Calculated properties

HSE06 on r²SCAN geometries predicts that an O atom (bonded to 2 Ga and 1 Zn at 1.81 to 1.98 Å) in amorphous gallium zinc oxide with an atomic Ga:Zn ratio of 2:1 (defect-free quenched configuration #7) (remark: such values missed their lab check; a learned potential made the glass) has a ¹⁷O quadrupolar coupling constant C_Q of 5.61 MHz.
RPBE predicts that one Ru atom coadsorbed with 0.25 monolayer of I on Pt(111) (remark: not checked against measurements; the adatom is only metastable, as it can enter the surface; the adatom is metastable, as it's lower once it enters or rearranges the surface; it may sink or react before it hops; functionals disagree on its spin; the added element's arrangement is assumed) has an adatom migration barrier for hopping in the most favorable direction of 0.371 eV.
r²SCAN predicts that H interstitial near the m-ZrO2(001)/a-SiO2 interface (depth of 1.5 Å in amorphous SiO2 from interface 1, 1 O neighbor(s) in charge state +1, 1 Si neighbor(s) in charge state -1) (remark: one site in one model; a metastable level in HSE06; includes a wider rearrangement of the stack; the H stays a proton, with its electrons on the stack's own atoms; the same calculation in HSE06 missed its lab check) has a 0/-1 transition energy with respect to the valence-band top of monoclinic ZrO2 of 2.64 eV.
PBE0-D3(BJ)//ωB97X-D3(BJ) gives the gas-phase oxygen transfer Rh(C2H4)2(acac) + N2O → RhO(C2H4)2(acac) + N2 (acac: acetylacetonate) (remark: the same calculation in ωB97M-V missed its lab check on activation energies; a far lower saddle may exist) a H(TS) − H(separated reactants) at 298 K on the triplet (S = 1) surface of 188.7 kJ mol⁻¹.
r²SCAN+rVV10 predicts that the band of the bend of OH bonded to Si (mixed with the Si-O stretch of OH bonded to Si; motion of the slab's own bonds; the 3rd highest in wavenumber of 3 such; 2 modes per cell) at the reacting site before the step O-H* + SiH3(NiPr2) → O-SiH3* + HNiPr2 on a-SiO2 terminated by OH at an areal density of 4.1 nm⁻² (1.5 nm² per periodic cell) (remark: one small patch, and a learned potential made the glass) has a portion of the band attributable to the stated motion of 59 %.
r²SCAN gives substitutional nickel (NiW) in W (No. 223) (lowest-energy inequivalent site) a net Bader charge of nickel of -0.56 e, a local magnetic moment on Ni of 0 μ_B, a defect relaxation volume of -6.0 Å3 and a minimum Ni-W distance of 2.78 Å.
PBEsol on HSE06 geometries predicts that a gold-on-tin substitution (AuSn) in rutile SnO2 (No. 136) (charge 0, spin 1/2, about C2h symmetry, nucleus: Sn with 6 O at 2.02 to 2.07 Å, 3.75 Å from the atom with the most spin, mean of 2 alike) has a Voronoi atomic spin population ρ of 0.003 electrons.
transition-state theory with Eckart tunneling on PBE0-D3(BJ)//ωB97X-D3(BJ) (ωB97X-V for some structures) predicts that the gas-phase addition of HF to WOF4 to form W(OH)F5 (remark: not checked against measurements; may be far slower at low pressure) has a log10 rate constant (cm3 molecule-1 s-1, 100 °C, high-P limit) of -21.1, a log10 rate constant (cm3 molecule-1 s-1, 200 °C, high-P limit) of -19.4, a log10 rate constant (cm3 molecule-1 s-1, 300 °C, high-P limit) of -18.3 and a log10 rate constant (cm3 molecule-1 s-1, 400 °C, high-P limit) of -17.5.
r²SCAN gives V segregant at the Al-terminated Rh(111)/α-Al2O3(0001) coincidence interface (solute occupying the most open Rh site, one per 0.75 nm², surface cells matched 3:1, rotated by 30°, Al2O3 strained -2.2% and -2.2%) (remark: not checked against measurements; an idealized interface, with no sites tried inside the Al2O3; the cell's two interfaces act on each other across the thin layer; the host has moments that may be an artifact) an E_seg relative to a substitutional site in bulk Rh (negative if bound) of -0.23 eV.
DD-PBE0 on HSE06 geometries predicts that the gallium–boron complex (GaAl–BAl) in AlN (charge +1, spin 1/2, about C1 symmetry, nucleus: N with 3 Al at 1.88 to 1.90 Å, with the most spin) has an isotropic hyperfine parameter A_iso of ¹⁴N of 24.0 MHz, a ¹⁴N dipolar HFCC A_dip (A∥ = A_iso + 2A_dip) of 36.9 MHz, a ¹⁴N nuclear quadrupole coupling constant of 5.87 MHz and a Voronoi atomic spin population ρ of 0.812 electrons.
binary-encounter-Bethe (BEB) theory on G0W0 levels//ωB97X-D3(BJ) predicts that gaseous Ti(OiPr)3 (name: triisopropoxotitanium) (remark: not checked against measurements) has a peak value of the total electron ionisation cross-section Q_ion of 36.1 Å² and an incident electron energy at maximum ionization cross section of 78 eV.
HSE06-D3(BJ)//r²SCAN+rVV10 predicts that the ligand transfer F* + Si(CH3)4 → CH3* + SiF(CH3)3, which hands CH3 to a top Ga atom (originally bonded to 3 N and 3 F) on GaN(0001), with three F for every four top Ga atoms (1.40 nm² cell) (remark: not checked against measurements; the polar slab has an unscreened field) has a binding energy of the reactant on the surface before reaction (negative if bound) of -1.44 eV and a ΔE from separated reactants to adsorbed products, prior to desorption of -1.98 eV.
PBEsol ΔSCF on r²SCAN+rVV10 geometries predicts that a surface Co atom (bonded to 7 Si, and to Mo of the adsorbate; 0.8 Å below the adsorbate-free surface's top heavy atom) beside intact adsorbed MoOCl4 on Si-terminated bare CoSi2(111) surface (outermost trilayer Si-Co-Si) (adsorbed at an areal density of 0.91/nm²) (remark: its lab check passed, but had no case like this; partly dissociated, with a bond stretched by over 18%; at best metastable, as a reacted form is lower) has a Co 2p3/2 CLS relative to the substrate component of -0.10 eV.
r²SCAN+rVV10//rev-vdW-DF2 gives O elimination from adsorbed CH3C(O)CHC(CH2)O to adsorbed CH3C(O)CHCCH2 on Si-terminated PtSi(011) (lattice axes b < a < c) carrying 15.8 preadsorbed Si/nm² (slab cell with a surface area of 1.58 nm²) (remark: not checked against measurements; the surface itself rearranges; the layer rearranges into a higher form than its reference, and a lower one may exist; the search may have missed a lower arrangement of the layer) a ΔE of reaction with adsorbates at infinite separation of -0.91 eV.
r²SCAN gives Hf/C co-doped Al0.75Sc0.25N (2.08% Hf on metal sites, 2.08% C on anion sites) constrained to the flat-layered hexagonal geometry (zero stress, one Al35Sc12HfCN47 special quasirandom structure (SQS)) (remark: not checked against measurements) a lattice parameter a of 3.409 Å and a c-axis length of 4.280 Å.
ωB97M-V/SMD//B3LYP-D4 gives the second transition state in the aqueous cleavage of the Si-Si bond of SiH(SiH3)F-SiH3 (a cluster model of silicon) by water (helped by NH3) (3 further explicit waters, etchant at 1 mol/L, associative path; at this point: Si-Si breaks and H transfer) a Si-Si Wiberg bond order (bond to the leaving group) of 0.09, an intrinsic atomic orbital partial charge on the central silicon atom of 1.25 e and an intrinsic atomic orbital (IAO) charge of the departing silicon of -0.27 e.
DD-PBE0 on HSE06 geometries predicts that S on O's site next to S on O's site in monoclinic HfO2 (P21/c) (charge -1, spin 1/2, on the O site with 3 Hf at a mean 2.08 Å and the O site with 3 Hf at a mean 2.08 Å, about C1 symmetry, nucleus: Hf with 7 O at 2.04 to 2.28 Å, 3.35 Å from the atom with the most spin) has a Voronoi atomic spin population ρ of 0.059 electrons.
ωB97M-V/SMD//B3LYP-D4 predicts that aqueous-phase Ge–F scission of Ge(OH)3-F by HF (associative attack at 1 molar etchant, with 3 more water molecules included explicitly) (remark: this method missed its lab check) has a reactant-complex free energy at 25 °C, referenced to the free reactants of 18.2 kJ mol⁻¹, a ΔG‡(TS1) vs. separated reactants (Ge–F formation + H transfer, 25 °C) of 25.3 kJ mol⁻¹, a ΔG(INT) vs. separated reactants (adduct, 25 °C) of 1.8 kJ mol⁻¹, a free energy of the second transition state (Ge–F bond breaking and hydrogen transfer) with respect to the isolated reactants at 25 °C of 25.7 kJ mol⁻¹ and a ΔG(separated reactants → product complex) at 25 °C of 18.4 kJ mol⁻¹.
r²SCAN gives a Zn atom (bonded to 4 O; 3.02 Å from the defect) at interstitial H (charge -1; as H on metal; nearest metals Ga at 1.6 Å, Ga at 2.3 Å, Ga at 2.8 Å, Ga at 2.9 Å and Zn at 3.0 Å) in amorphous gallium zinc oxide with an atomic Ga:Zn ratio of 5:1 (remark: such values missed their lab check; a learned potential made the glass; usually not the lowest form at this charge; the sign means little, as η is near 1) a zinc-67 quadrupolar coupling C_Q of 11.4 MHz and a quadrupolar asymmetry parameter η_Q of 0.94.
PBEsol ΔSCF on r²SCAN geometries gives a Hf atom (bonded to 7 O at 2.02 to 2.32 Å; bonded to the added O; 3.0 Å into the monoclinic HfO2(001) from the electrode's outer plane) at interstitial O (1.9 Å into the monoclinic HfO2(001) from the electrode's outer plane) in a stack of m-phase HfO2(001) contacted on both sides by Ti3AlC(001) (remark: atoms' shifts narrowly missed their lab check; one small model of the interface; the stack's own moments are left out; a final state screened by an electron from the metal, up to 1 eV under the poorly screened one; the oxide's binding energies are probably too high) a shift in Hf 4f core-electron binding energy (CEBE) on going from HfF4 gas (vacuum-level zero) to the solid (Fermi-level zero) of -8.25 eV.
PW6B95-D3(BJ)//ωB97X-D3(BJ) predicts that the gas-phase protolysis GeCl2I2 + HI → GeClI3 + HCl (remark: the same calculation in ωB97M-V missed its lab check on activation energies) has an activation enthalpy at 298 K relative to the separated reactants on the singlet surface of 121.4 kJ mol⁻¹.
G0W0@ωB97X-D3(BJ)//ωB97X-D3(BJ) predicts that gaseous BCl2(OiPr) (name: dichloro(isopropoxy)borane) has a binding energy of occupied level 1, counted from the highest, with levels of like energy grouped of 11.5 eV, a binding energy of occupied level 2, counted from the highest, with levels of like energy grouped of 11.6 eV, a binding energy of occupied level 3, counted from the highest, with levels of like energy grouped of 12.0 eV, a binding energy of occupied level 4, counted from the highest, with levels of like energy grouped of 12.2 eV, a binding energy of occupied level 5, counted from the highest, with levels of like energy grouped of 12.4 eV and a binding energy of occupied level 6, counted from the highest, with levels of like energy grouped of 13.1 eV.
r²SCAN gives polar orthorhombic (Pca21) Hf0.5Zr0.5O2 ((011) film at +3% biaxial strain, one quasi-random Hf16Zr16O64 cell, lowest unconstrained path found for polarization reversal in 32 formula units) (remark: not checked against measurements; the path passes a structure below both polar states) a barrier height for polarization switching of 23.6 meV per formula unit.
r²SCAN+rVV10 gives the etch step (*Si)Ge(OH)3 + H2O(g) + H2O(g) → *SiH + Ge(OH)4(g) + H2O(g) (H2O breaking the last Ge-Si back bond, with a second H2O as the proton's relay; once the site has reacted with 2 H2O) on (100) surface of Si0.5Ge0.5 in the 2×1 reconstruction with one H at each end of every dimer (initial coordination shell of the reacting Ge: 3 O at 1.78, 1.79 and 1.80 Å plus 1 Si at 2.39 Å, scissile bond 2.39 Å, supercell area 1.22 nm²) (remark: its k-points omit Γ, so the gap may be too wide; may include the relief of strain in an etched pit; one random arrangement of the alloy) a highest occupied orbital energy ε_HOMO of the slab relative to E_vac (post-step, any volatile product removed) of -5.07 eV and a lowest unoccupied energy level of the slab relative to vacuum after the reaction step and removal of any gaseous product of -3.26 eV.
HSE06 ΔSCF on r²SCAN geometries predicts that a Ga atom (neighbours O at 1.81, 1.86 and 1.93 Å; H at 1.58 Å; nearest metal Ga at 3.18 Å; 1.58 Å from the defect) at an O vacancy holding one H (charge -1; as H on metal; the missing O was bonded to 2 In and 1 Ga; nearest metals Ga at 1.6 Å, In at 2.4 Å, In at 2.5 Å, Ga at 3.2 Å and Ga at 3.4 Å) in amorphous In-Ga oxide (In:Ga = 1:2) (remark: not checked against measurements; a learned potential made the glass; metals trap two of the electrons, and in HSE06 such forms are almost never as stable as charge +1; includes a lasting rearrangement of the glass; without the cell's charged background, about 0.2 eV higher per unit of positive charge) has an E_B(Ga 2p) − ⟨E_B(Ga 2p, defect-free film)⟩ of 0.12 eV.
RPBE//rev-vdW-DF2 gives SiH3SiH2SiH2 on tetragonal WSi2(112), Si-terminated, precovered with N(CH3)2 (4.0 nm⁻²) (slab cell with a surface area of 1.24 nm²) (remark: the same calculation in rev-vdW-DF2 missed its lab check on clean surfaces) an E_form using SiH4 gas and H2 gas as references of 0.85 eV and an adsorption energy relative to that on the clean surface (positive = destabilized) of 1.08 eV.
r²SCAN predicts that an O atom (bonded to 2 In, 1 Ga and 1 Zn at 1.87 to 2.26 Å) in amorphous In-Ga-Zn oxide (In:Ga:Zn = 10:1:1) (defect-free, quenched sample 7) (remark: such values missed their lab check; a learned potential made the glass) has a ¹⁷O quadrupolar coupling constant C_Q of -1.18 MHz and a quadrupolar asymmetry parameter η_Q of 0.78.
LAK on r²SCAN geometries gives the O atom (of those within 4 Å) whose 1s level changes most at an O vacancy holding one H (charge -1; with two electrons trapped on metals) in a-InGaZnO (In:Ga:Zn = 1:1:2) (remark: such values missed their lab check; a learned potential made the glass; most sites may ionize in a larger cell; some sites include a lasting rearrangement of the glass; most sites are probably less stable than at charge +1) a mean magnitude of the nuclear quadrupole coupling constant C_Q of ¹⁷O over the 3 sites bonded to 1 In, 1 Ga and 2 Zn of 2.35 MHz, a mean absolute nuclear quadrupole coupling constant C_Q of oxygen-17 across the 3 sites bonded to 1 indium and 3 zinc neighbours of 2.09 MHz and an average of abs(C_Q) for oxygen-17 over the 4 sites where it is bound to 3 Zn of 4.41 MHz.
collision-limit rate theory on r²SCAN-D4//ωB97X-D3(BJ) predicts that the gas-phase protolysis Rh(Me-amd)(CO)2 + HBr → RhBr(CO)2 + HMe-amd (HMe-amd: N,N'-dimethylacetamidine, Me-amd: N,N'-dimethylacetamidinate) (remark: the same calculation in ωB97M-V missed its lab check on rates; no saddle was found, and the real rate may be far lower; the pair may be trapped as a complex) has a log10 of the upper-bound bimolecular rate constant in cm³/(molecule·s) at 100 °C (high-pressure limit) of -11.9, a log10 of the upper-bound bimolecular rate constant in cm³/(molecule·s) at 200 °C (high-pressure limit) of -10.7, a log10 of the upper-bound bimolecular rate constant in cm³/(molecule·s) at 300 °C (high-pressure limit) of -10.0 and a log10 of the upper-bound bimolecular rate constant in cm³/(molecule·s) at 400 °C (high-pressure limit) of -9.7.
PBEsol on r²SCAN+rVV10 geometries predicts that the W/o-Hf0.5Zr0.5O2/W stack in short circuit ((001)-oriented Pca2_1 film, (110)-oriented metal) (8 cation planes thick, ordered alloy, bcc W strained to fit the film, single domain, polarization counted from cubic fluorite, with Ga in place of all the outermost cations and 1/2 O removed for each outermost cation at its top interface, polarized away from the top interface) (remark: the same calculation in HSE06 missed its lab check; an interface reacted) has a φ_Bn at the interface where P points from the electrode into the film of 2.56 eV, an electron SBH at the interface on the head side of the polarization vector of 1.74 eV, a hole injection barrier at the electrode from which the polarization points away of 1.49 eV and a hole injection barrier at the electrode to which the polarization points of 2.30 eV.
RPBE on r²SCAN geometries gives Bi_W in a-W4N (unweighted average over sites) (remark: not checked against measurements; a learned potential made the glass; only 1 site gave a value; sites were chosen for an easy hop of the host's atom) a barrier to jump into a neighbouring W vacancy of 0.28 eV and a vacancy-mechanism activation energy referenced to W self-diffusion, ΔE_m − E_b with E_b positive for attraction of -2.34 eV.
optB88-vdW//rev-vdW-DF2 predicts that the reaction Al(CH3)3* → Al(CH3)2* + CH3* on Al-terminated θ-CuAl2(001) precovered with 3.8 (Cp) per nm² (slab cell with a surface area of 1.83 nm²) (remark: the same calculation in rev-vdW-DF2 missed its lab check on clean surfaces' barriers; the surface itself rearranges; an adsorbed state may be short-lived; the barrier may be far too high, as the path may not begin at the reactant's lowest pose; the layer rearranges into a higher form than its reference, and a lower one may exist; the search may have missed a lower arrangement of the layer) has a reverse barrier height, E_b,rev, from products at infinite separation on the surface of 0.57 eV.